polar o-phase (Pca21) ZrO2 (011) film with 8 layers of metal ions and vacuum on both sides, biaxially strained by -3%, positive and negative faces capped with OH⁻ and H⁺ respectively, 1 of each per 36 Å² cell, polar axis [001]
functional: r2SCAN+rVV10
remark: not checked against measurements; it may have no barrier to the lower form; only metastable
mean cation Bader charge in cation layer 1 (counted from the polarization's positive face): 2.63 e
mean cation Bader charge in cation layer 2 (counted from the polarization's positive face): 2.65 e
mean cation Bader charge in cation layer 3 (counted from the polarization's positive face): 2.67 e
mean cation Bader charge in cation layer 4 (counted from the polarization's positive face): 2.66 e
mean cation Bader charge in cation layer 5 (counted from the polarization's positive face): 2.68 e
mean cation Bader charge in cation layer 6 (counted from the polarization's positive face): 2.69 e

CoSi in P213, Cu_Si center
functional: r2SCAN + defect scattering theory
remark: not checked against measurements; only the initial slope, as a whole at.% may add far less; may not be converged with the cell's size; its electronic state is unsure
residual resistivity in the dilute limit: 395 μΩ cm per at.%

diamond (C), O diffusing interstitially, path: the lowest for long-range travel, charge 0
functional: PBEsol
remark: the same calculation in r2SCAN missed its lab check
lowest principal value of the saddle's elastic dipole less the ground state's orientation average (positive if it expands the crystal): -17.6 eV
middle principal value of the saddle's elastic dipole less the ground state's orientation average (positive if it expands the crystal): -13.0 eV
highest principal value of the saddle's elastic dipole less the ground state's orientation average (positive if it expands the crystal): 30.7 eV

the reaction HI* + F* → HF* + I* on W(110)
functional: harmonic transition-state theory on RPBE//rev-vdW-DF2
log10 of the forward rate constant in s⁻¹ (200 °C, per site at unit coverages): 11.2
log10 of the forward rate constant in s⁻¹ (300 °C, per site at unit coverages): 11.5
log10 of the forward rate constant in s⁻¹ (400 °C, per site at unit coverages): 11.7
log10 of the backward rate constant in s⁻¹ (300 °C, per site at unit coverages): 3.5

initially bare CoSi2(111), ending in a Si-Co-Si trilayer, after adsorbing 8.2 F per nm², simulation cell with a 1.10 nm² cross-section parallel to the surface
functional: r2SCAN+rVV10
mean Bader charge (added F bonded to 1 Si): -0.86 e
mean F-Si bond length (added F bonded to 1 Si): 1.588 Å

C2H2 on Cu(111)
functional: RPBE//rev-vdW-DF2
remark: the same calculation in rev-vdW-DF2 missed its lab check on binding energies
harmonic free energy of adsorption at 10 Pa (200 °C): 0.47 eV
harmonic free energy of adsorption at 10 Pa (300 °C): 0.72 eV
harmonic free energy of adsorption at 10 Pa (400 °C): 0.97 eV

amorphous InGaZnO4 (cooled at 270 K/ps), O atom (neighbours Zn at 1.91 Å (which has 4 O), Zn at 1.95 Å (3 O), Zn at 2.05 Å (4 O), In at 2.23 Å (5 O); 2.68 Å from the defect) at an O vacancy (charge 0; the missing O was bonded to 2 In, 1 Ga and 1 Zn; nearest metals Ga at 1.6 Å, In at 1.9 Å, Zn at 2.0 Å, In at 2.3 Å and In at 3.6 Å)
functional: r2SCAN ΔSCF
remark: not checked against measurements; a learned potential made the glass
core-level O 1s binding-energy shift (relative to its element's mean in the defect-free film): 0.37 eV

AlB2-type NbB2 in P6/mmm, relaxed using the r2SCAN functional
functional: LAK
product ρλ of resistivity and mean free path (constant mean free path, along a): 6.03 ×10⁻¹⁶ Ω m²
product ρλ of resistivity and mean free path (constant mean free path, along c): 5.85 ×10⁻¹⁶ Ω m²
product ρλ of resistivity and mean free path (constant mean free path, from the conductivity's mean over directions): 5.97 ×10⁻¹⁶ Ω m²

bare Pt(111) surface, O atom (in C9H9O3Ru; bonded to C; O-C 1.15 Å) of the adsorbed product of the step Ru(dmbd)(CO)3 → C9H9O3Ru* + H* (Ru(dmbd)(CO)3 dissociates at a C-H bond of one of the diene's methyls; dmbd = 2,3-dimethylbutadiene), 0.94 nm⁻² coverage
functional: RPBE ΔSCF on r2SCAN+rVV10 geometries
remark: not checked against measurements; the program warned about the relaxation's electronic state; the product may have lower forms; a charge-transfer final state, so the main line may lie higher
core-level O 1s binding-energy shift (relative to O bonded to C in gaseous Ru(dmbd)(CO)3, after adding the adsorbate-free surface's work function): -0.77 eV

pristine Rh(111) surface, etch step SF6(g) → 3 F (each on 1 Rh) + SF3 (near the surface, with no covalent bond to it), where the SF3 is held as a cation (SF6 breaking its S-F bond), simulation cell with a 0.99 nm² cross-section parallel to the surface
functional: r2SCAN+rVV10
remark: r2SCAN+rVV10's magnetism here may be an artefact
F-S distance at the transition state (a bond that the reaction breaks): 1.75 Å
lower bound on the transition state's imaginary frequency: 469 cm-1

α-Al2O3 in R-3c, Ba on Al's site, charge -1, Ba relaxed off the site
functional: r²SCAN
displacement of Ba from the lattice site: 0.61 Å

disordered RuO2 layer on Ru(0001), with 3.8 OH per nm² (a model of ruthenium's native oxide), reaction Ru(tmm)(CO)3 → Ru(CO)3* + tmm* (Ru(tmm)(CO)3 = tricarbonyl(trimethylenemethane)ruthenium), cell footprint 1.57 nm²
functional: r2SCAN+rVV10
remark: this method missed its lab check on barriers; one patch of a glass that a learned potential made
transition-state energy (relative to the separated reactants): 0.85 eV